Simulation summary

r²SCAN run on CaIrGa3Al (Pmma), 193Ir Mössbauer spectrum finished: electric quadrupole splitting at the iridium nucleus = -0.26 mm/s, EFG V_zz (Ir) = -1.67 ×10²¹ V/m², asymmetry parameter of the electric field gradient at Ir = 0.06
r²SCAN run on Al₄IrSr (Cmcm), 193Ir Mössbauer spectrum finished: electric quadrupole splitting at the iridium nucleus = 1.17 mm/s, EFG V_zz (Ir) = 6.88 ×10²¹ V/m², asymmetry parameter of the electric field gradient at Ir = 0.82
r²SCAN run on calcium tetraborate (Pmn2₁) finished: ferroelectric switching barrier (upper bound) = 196 meV per atom, polar double-well depth (upper bound) = 114 meV per atom, intrinsic coercive field E_c (upper bound) = 92.7 MV/cm, nonpolar reference energy per atom above the polar state = 114 meV per atom
r²SCAN with HSE06 band edges run on AlCd₂AgO₄ (I-42m), cobalt-on-aluminum substitution (Co_Al), in equilibrium with the phases into which the crystal would decompose finished: defect formation energy of the +2 charge state for E_F at the valence band edge = -0.01 eV, defect formation energy of the +1 charge state for E_F at the valence band edge = -0.29 eV, defect formation energy of the 0 charge state for E_F at the valence band edge = 0.92 eV
r²SCAN+rVV10 with HSE06 band edges run on Sn₂CaF₆ (P-1), holmium-on-calcium substitution (Ho_Ca), in the growth that favours it most finished: defect formation energy E^f for a mid-gap Fermi level = 0.34 eV
r²SCAN with spin–orbit coupling run on magnetoplumbite-type CA6, holes finished: (S²σ/τ)_max at T = 300 K = 4.6 ×10¹⁰ W/(m K² s), (S²σ/τ)_max at T = 600 K = 6.7 ×10¹⁰ W/(m K² s), (S²σ/τ)_max at T = 900 K = 7.1 ×10¹⁰ W/(m K² s)
r²SCAN run on AuAgZrHf (P4mm) finished: number of interstitial electrons per formula unit = 0.13
r²SCAN run on AuSr₂Ba₃ (Immm) finished: E_coh per atom = 2.47 eV per atom, DOS(E_F) = 0.99 per eV per atom, bare electronic specific heat coefficient γ = 13.98 mJ/(mol K²)